Calculated properties

Within PBEsol+DMFT, a neutral oxygen vacancy (4-fold site) in Nb2Ta2SrO6 [P4/mmm, tetragonal] (33-atom host supercell) is found to have a largest local d moment surviving at long times in the paramagnet of 0.037 Bohr magnetons and a maximum instantaneous local moment of a d shell of 1.635 Bohr magnetons.
TiNb5C3 [R3] was studied in SOGGA, where its density of electronic states g(E) within roughly 0.4 eV on either side of the Fermi level equals 0.619 states/eV per atom.
Nickel incorporated on the iridium sublattice in Co3Ir4Fe [C2/m, monoclinic] (substitution level 1/16) was studied in r2SCAN+rVV10, where its density of electronic states g(E) within roughly 0.4 eV on either side of the Fermi level equals 1.107 states/eV per atom, its spin polarization near E_F equals -9.69 %, its total spin moment m_s of the cell equals 45.9 Bohr magnetons and its maximum spin magnetic moment on a single atom equals 3.181 Bohr magnetons.
Within MACE-MPA-0 (machine-learned potential), Pd3Cu2O8 [Imm2, orthorhombic] is found to have a highest phonon frequency at q = 0 for the cell used in the calculation of 569.7 cm-1.
ordered MnSi0.5Ge0.5 [P21, monoclinic] was studied in HSE, where its density of electronic states g(E) within roughly 0.4 eV on either side of the Fermi level equals 0.304 states/eV per atom, its spin polarization near E_F equals -18.63 % and its maximum spin magnetic moment on a single atom equals 2.792 Bohr magnetons.
Within MS0, GaAl3Au2Ti2 [Fmmm, orthorhombic] (remark: doubtful: it includes the strain energy of another functional's geometry) is found to have a formation energy from the elements of -0.6 eV/atom.
Within HISS, the TaZr2Ge2 (100) surface [P4/mbm, tetragonal] (thickness t = 10.4 Å) (remark: doubtful: it includes the strain energy of another functional's geometry) is found to have an E_surf of 2.7 J/m².
the VZrS4 (010) surface [Pc, monoclinic] (thickness t = 6.0 Å) was studied in GGA-PBEsol, where its maximum spin magnetic moment on a single atom equals 0.881 Bohr magnetons.
the Rh6VTi5 (001) surface [Immm, orthorhombic] (thickness t = 18.1 Å) was studied in HSE, where its electron work function equals 4.4 eV.
Within r²SCAN, CrPdPt3 [Cm] is found to have a calculated density of 16.52 g/cm^3, an average nearest-neighbor distance of 2.749 Å, an average distance between Pd and its 12 nearest neighbours of 2.767 Å and an average distance between Pt and its 12 nearest neighbours of 2.766 Å.
A neutral tin vacancy in BiSn4In10 [I4/m, tetragonal] (30-atom host supercell, chemical potentials taken from the elemental phases) was studied in HSE (remark: doubtful: it includes the strain energy of another functional's geometry), where its E_f equals -0.3 eV.
Within GGA-PBEsol, the SnMgBaAs2 (100) surface [Cmc21, orthorhombic] (thickness t = 9.1 Å) is found to have an average nearest-neighbor distance of 2.732 Å, an extent of the slab's atomic coordinates along the surface normal of 6.941 Å and a shortest nearest-neighbor distance of 2.557 Å.